Computed values

formula, case, functional, remark, result
bare anatase-phase TiO2 (101) substrate, "surface Ti atom (bonded to 5 O, and to F of the adsorbate; 0.5 Å below the adsorbate-free surface's top heavy atom; one of 2 alike) beside reacted NF3 (split into NO (with O from the slab, with no bond to the surface) and 3 × F (on Ti)), adsorbed at an areal density of 0.86/nm²", r2SCAN ΔSCF on r2SCAN+rVV10 geometries, "its lab check passed, but had no case like this; other products may be lower; less sure for a transition metal in a compound", Ti 2p3/2 relative binding energy (substrate line set to zero) 0.27 eV; initial-state Ti 2p3/2 chemical shift referenced to the substrate signal -0.06 eV; final-state term of ΔEB(Ti 2p3/2) relative to the substrate peak 0.33 eV
"bare, unpassivated (100) TiN", "surface Ti atom (bonded to 5 N, and to Cl of the adsorbate; level with the adsorbate-free surface's top heavy atom; one of 3 alike) beside intact adsorbed WOCl4, adsorbed at an areal density of 0.86/nm²", PBEsol ΔSCF on r2SCAN+rVV10 geometries, "its lab check passed, but had no case like this", Ti 2p3/2 relative binding energy (substrate line set to zero) 0.25 eV